Simulation summary

RuTi [No. 221], interstitial fluorine (F(i)), ground-state configuration, F adjacent to 2 Ru and 4 Ti, F2 gas as the F reservoir
functional: PBEsol on rescaled r2SCAN geometries
remark: not checked against measurements
E_sol (no ZPE): 0.95 eV
ΔE_sol (with r2SCAN ZPE correction): 0.98 eV

interstitial Co in amorphous In2O3, in charge state +3, EF = (E_VBM + E_CBM)/2, averaged over the most favourable site per cell
functional: PBEsol on r2SCAN geometries
remark: not checked against measurements; a learned potential made the glass; an electronic state is unsure
solution energy referenced to bulk Co: -2.49 eV
solution energy relative to a free Co atom: -8.31 eV

RhSi [Pnma], Mg on Rh's site
functional: r²SCAN
remark: not checked against measurements
Mg impurity formation energy, referenced to bulk Mg and bulk Rh: 2.07 eV

TaN [No. 187], interstitial antimony (Sb(i))
functional: optB86b-vdW on r2SCAN geometries
remark: not checked against measurements; it pushes an atom of N off its site
solution energy of Sb relative to bulk Sb: 14.26 eV

Ti2AlN [No. 194], interstitial silver (Ag(i))
functional: PBEsol on r2SCAN geometries
remark: not checked against measurements
solution energy of Ag relative to bulk Ag: 2.39 eV

Hf [No. 194], tin substitutional (Sn(Hf))
functional: RPBE on r2SCAN geometries
remark: not checked against measurements
solution energy of Sn relative to bulk Sn: -0.74 eV

HfC [No. 225], interstitial iridium (Ir(i))
functional: RPBE on r2SCAN geometries
remark: not checked against measurements; it pushes an atom of C off its site
solution energy of Ir relative to bulk Ir: 7.68 eV

WN [No. 221], interstitial germanium (Ge(i))
functional: optB86b-vdW on r2SCAN geometries
remark: not checked against measurements
solution energy of Ge relative to bulk Ge: 2.62 eV

Re [No. 194], bismuth substitutional (Bi(Re))
functional: RPBE on r2SCAN geometries
remark: not checked against measurements
solution energy of Bi relative to bulk Bi: 3.23 eV

TiTaN2 [No. 141], V_N–O complex, O next to 3 Ta, 3 Ti and 2 N, vacancy formation included, O from H2O releasing H2, removed N referenced to the pure element
functional: r²SCAN
remark: not checked against measurements; the real crystal is probably full of vacancies, unlike this ideal one
E_sol (no ZPE): 1.02 eV
dissolution energy including zero-point vibrational energy: 0.78 eV

ZrN [Fm-3m], Ar trapped at a vacancy of N, Ar next to 6 Zr and 12 N, including the vacancy's formation, Ar taken from Ar gas, removed N referred to the pure element
functional: r²SCAN
remark: not checked against measurements
E_sol (no ZPE): 11.68 eV
dissolution energy including zero-point vibrational energy: 11.73 eV

OsAl [No. 221], indium dopant on an osmium site (In(Os)), element-rich limits at μi = μi(pure element) or where a vacancy formation energy reaches zero, other compounds neglected
functional: PBEsol on r2SCAN geometries
remark: not checked against measurements
dissolution energy of In from bulk In (Os-rich): 1.13 eV
dissolution energy of In from bulk In (Al-rich): 0.42 eV